Computed values

| Compound | Case | Method | Remark | Quadrupole coupling C_Q of ⁶⁷Zn [MHz] |
|---|---|---|---|---|
| amorphous InGaZnO_x (In/Ga/Zn molar ratio 1/3/6) | Zn atom (bonded to 4 O; 3.69 Å from the defect) at an O vacancy holding one H (charge +1; as H on metal; the missing O was bonded to 1 In, 1 Ga and 2 Zn; nearest metals Zn at 1.9 Å, Zn at 2.0 Å, Ga at 2.4 Å, In at 2.4 Å and Zn at 2.9 Å) | LAK on r2SCAN geometries | such values missed their lab check; a learned potential made the glass | 20.3 |
| a-GaZnO (Ga:Zn = 1:5) | Zn atom (bonded to 4 O; 3.62 Å from the defect) at interstitial H (charge -1; as a hydroxyl; nearest metals Zn at 2.3 Å, Zn at 2.4 Å, Zn at 2.6 Å, Ga at 2.6 Å and Zn at 2.6 Å) | HSE06 on r2SCAN geometries | such values missed their lab check; a learned potential made the glass; metals trap two of the electrons, and in HSE06 such forms are almost never as stable as charge +1; includes a lasting rearrangement of the glass | 23.2 |